Calculated properties

1. Hf2ZrP (Cmcm): r2SCAN lightness in the CIE L*a*b* color space 77, CIE a* 1, CIELAB b* (+ yellow, − blue) 5, CIELAB chroma 5
2. V-phase Sc2AlSi2: r2SCAN lightness in the CIE L*a*b* color space 78, CIE a* -1, CIELAB b* (+ yellow, − blue) -3, CIELAB chroma 3
3. SrIrZnGa (R3m): r2SCAN lightness in the CIE L*a*b* color space 78, CIE a* 1, CIELAB b* (+ yellow, − blue) 2, CIELAB chroma 2
4. Sc6PdCu5 (Cmmm): r2SCAN lightness in the CIE L*a*b* color space 69, CIE a* 8, CIELAB b* (+ yellow, − blue) 17, CIELAB chroma 19